Calculated properties

Cu<sub>2</sub>Ni<sub>3</sub>Sc [#191] / r2SCAN / unscreened Drude ħω_p 4.30 eV / minimum Drude plasma frequency over polarization directions 3.90 eV / energy of the lowest-lying plasmon 7.68 eV / LSPR quality factor −ε′/ε″ (λ = 633 nm) 0.57 / total solar absorptance of an opaque surface 34 % / luminous transmittance T<sub>lum</sub> for a 10 nm thin film 29 %
SnRu<sub>5</sub>Ta<sub>4</sub> [#123] / r2SCAN / unscreened Drude ħω_p 4.14 eV / minimum Drude plasma frequency over polarization directions 1.63 eV / energy of the lowest-lying plasmon 16.58 eV / total solar absorptance of an opaque surface 44 % / luminous transmittance T<sub>lum</sub> for a 10 nm thin film 18 % / spectral width of the hyperbolic regime 0.00 eV
Rh<sub>5</sub>Si<sub>3</sub> [#55] / r2SCAN / unscreened Drude ħω_p 2.83 eV / minimum Drude plasma frequency over polarization directions 2.29 eV / total solar absorptance of an opaque surface 44 % / luminous transmittance T<sub>lum</sub> for a 10 nm thin film 19 % / mean interband ε″ (800–2500 nm) 35
Zn<sub>2</sub>PdZr<sub>2</sub> [#12] / r2SCAN / unscreened Drude ħω_p 3.14 eV / minimum Drude plasma frequency over polarization directions 2.84 eV / energy of the lowest-lying plasmon 14.40 eV / LSPR quality factor −ε′/ε″ (λ = 633 nm) 0.31 / total solar absorptance of an opaque surface 38 % / luminous transmittance T<sub>lum</sub> for a 10 nm thin film 26 %
Fe<sub>8</sub>V [#139] / r2SCAN / unscreened Drude ħω_p 4.91 eV / minimum Drude plasma frequency over polarization directions 4.76 eV / energy of the lowest-lying plasmon 7.15 eV / total solar absorptance of an opaque surface 40 % / luminous transmittance T<sub>lum</sub> for a 10 nm thin film 20 % / spectral width of the hyperbolic regime 0.00 eV
RhMgSr [#129] / r2SCAN / unscreened Drude ħω_p 3.79 eV / minimum Drude plasma frequency over polarization directions 2.86 eV / energy of the lowest-lying plasmon 6.44 eV / LSPR quality factor −ε′/ε″ (λ = 633 nm) 0.21 / total solar absorptance of an opaque surface 41 % / luminous transmittance T<sub>lum</sub> for a 10 nm thin film 30 %
Zn<sub>2</sub>LaSb<sub>2</sub> [#63] / r2SCAN / unscreened Drude ħω_p 4.40 eV / minimum Drude plasma frequency over polarization directions 1.15 eV / energy of the lowest-lying plasmon 13.90 eV / total solar absorptance of an opaque surface 42 % / luminous transmittance T<sub>lum</sub> for a 10 nm thin film 17 % / spectral width of the hyperbolic regime 0.12 eV
Pt<sub>6</sub>BaB<sub>3</sub> [#1] / r2SCAN / unscreened Drude ħω_p 3.17 eV / minimum Drude plasma frequency over polarization directions 2.53 eV / total solar absorptance of an opaque surface 47 % / luminous transmittance T<sub>lum</sub> for a 10 nm thin film 27 % / spectral width of the hyperbolic regime 0.00 eV / mean interband ε″ (800–2500 nm) 31
fluorite-type thulium dihydride / r2SCAN / unscreened Drude ħω_p 5.11 eV / energy of the lowest-lying plasmon 1.82 eV / interband transition threshold 2.32 eV / optical transparency window width ΔE above the plasmon 0.50 eV / total solar absorptance of an opaque surface 44 % / luminous transmittance T<sub>lum</sub> for a 10 nm thin film 86 %
Li2TiIr2ZnGa2 [P-4m2] / r2SCAN / unscreened Drude ħω_p 4.17 eV / minimum Drude plasma frequency over polarization directions 3.40 eV / energy of the lowest-lying plasmon 16.50 eV / total solar absorptance of an opaque surface 46 % / luminous transmittance T<sub>lum</sub> for a 10 nm thin film 21 % / spectral width of the hyperbolic regime 0.00 eV
Bi<sub>2</sub>Ni [#12] / r2SCAN / unscreened Drude ħω_p 4.17 eV / minimum Drude plasma frequency over polarization directions 3.46 eV / energy of the lowest-lying plasmon 16.10 eV / LSPR quality factor −ε′/ε″ (λ = 633 nm) 0.07 / total solar absorptance of an opaque surface 39 % / luminous transmittance T<sub>lum</sub> for a 10 nm thin film 17 %
Al<sub>8</sub>Fe<sub>4</sub>Ce [#139] / r2SCAN / unscreened Drude ħω_p 2.32 eV / minimum Drude plasma frequency over polarization directions 2.27 eV / energy of the lowest-lying plasmon 16.74 eV / total solar absorptance of an opaque surface 43 % / luminous transmittance T<sub>lum</sub> for a 10 nm thin film 22 % / spectral width of the hyperbolic regime 0.00 eV